rev-vdW-DF2 gives the reaction Rh(MeCp)(chd)* → Rh(MeCp)* + chd* on Rh(111) (chd: 1,3-cyclohexadiene) (remark: this method missed its lab check; the saddle is mainly another motion than the bond's breaking) an activation barrier from the adsorbed reactant of 0.96 eV and an energy of the transition state relative to the gas-phase reactant of -0.39 eV. LAK ΔSCF on r2SCAN geometries predicts that a Ga atom (with a share of the trapped electrons; neighbours O at 1.89, 1.97 and 2.03 Å; nearest metal Zn at 2.46 Å; 2.71 Å from the defect) at interstitial H (charge -1; as a hydroxyl; nearest metals In at 2.6 Å, In at 2.6 Å, Ga at 2.7 Å, Ga at 2.8 Å and In at 2.8 Å) in low-density amorphous InGaZnO$_4$ (5.24 g/cm³) (remark: not checked against measurements; a learned potential made the glass; metals trap two of the electrons, and in HSE06 such forms are almost never as stable as charge +1; without the cell's charged background, about 0.2 eV higher per unit of positive charge) has a core-level Ga 2p binding-energy shift (relative to its element's mean in the defect-free film) of -0.37 eV.